{"formula": "reaction Mo(N(CH3)2)4(g) + 16 H2O(g) → Mo(s) + 8 CO2(g) + 28 H2(g) + 2 N2(g)", "xc": "RPBE//rev-vdW-DF2", "remark": "this method missed its lab check, putting depositions too far uphill", "electronic reaction energy ΔEr [eV]": 8.44, "reaction free energy at 200 °C with each gas at 1 bar [eV]": -8.19, "reaction free energy at 300 °C with each gas at 1 bar [eV]": -10.57, "reaction free energy at 400 °C with each gas at 1 bar [eV]": -13.02}